Calculated properties

When monoclinic Ca2LaLuCu2Se6 in No. 6 is calculated with DFT-PBEsol (remark: doubtful), the hole mass (harmonic mean over directions) is 0.880 m_e.
When monoclinic ordered AgAlS1.5Te0.5 in No. 5 (under uniaxial strain of +0.8% in the [001] direction) is calculated with MS-PBEl (remark: doubtful), the hole mass (harmonic mean over directions) is 1.328 m_e.
When trigonal Sn3Br2I4 in No. 164 is calculated with r²SCAN+rVV10, the hole mass (harmonic mean over directions) is 3.171 m_e.
We ran r²SCAN+SOC on M-fergusonite LuNbO4 (under uniaxial strain of -1% in the [010] direction) and found that its hole mass (harmonic mean over directions) is 1.965 m_e, its energy relative to the unstrained cell is 0.808 meV/atom and its uniaxial stress, positive in tension is -2.205 GPa.
We ran DFT (r2SCAN) on monoclinic Cd3PCl3 in No. 6 and found that its hole mass (harmonic mean over directions) is 0.382 m_e, its shear modulus (Hill average) is 6.44 GPa, its Young's modulus (Hill average) is 16.78 GPa, its Poisson's ratio (Hill average) is 0.302 and its longitudinal speed of sound in a polycrystal is 2.467 km/s.
We ran DFT (r2SCAN) on monoclinic ZrMnO4 in No. 14 (at 1.5 GPa) and found that its hole mass (harmonic mean over directions) is 2.570 m_e and its largest spin moment on one atom is 2.788 μB.
When tetragonal LiSr2AgO4 in No. 123 is calculated with vdW-DF2, the hole mass (harmonic mean over directions) is 1.102 m_e, the shear modulus (Hill average) is 38.73 GPa, the Young's modulus (Hill average) is 100.4 GPa, the elastic constant C11 is 206.5 GPa and the elastic constant C12 is 39.52 GPa.
When Bi4STe5 in Cm (+1.5% shear strain between [010] and [001]) is calculated with rev-vdW-DF2, the hole mass (harmonic mean over directions) is 0.122 m_e, the energy relative to the unstrained cell is 0.583 meV/atom and the shear stress is 0.373 GPa.
We ran DFT (LDA) on Si2H7NS in Cc (+1.5% biaxial strain in the (001) plane, other dimensions held) (remark: doubtful) and found that its hole mass (harmonic mean over directions) is 1.792 m_e.
When tetragonal BeZn4Se5 in No. 82 (same cell size and shape as BeCd4Se5) is calculated with TASK, the hole mass (harmonic mean over directions) is 0.376 m_e.
We ran WC on cubic H8As2ClF in No. 216 (remark: doubtful) and found that its hole mass (harmonic mean over directions) is 0.979 m_e.
We ran DFT-PBEsol on SrGeCl6 in R-3m and found that its hole mass (harmonic mean over directions) is 2.583 m_e, its elastic constant C11 is 6.37 GPa, its elastic constant C12 is 2.76 GPa, its elastic constant C13 is 11.88 GPa and its elastic constant C33 is 70.03 GPa.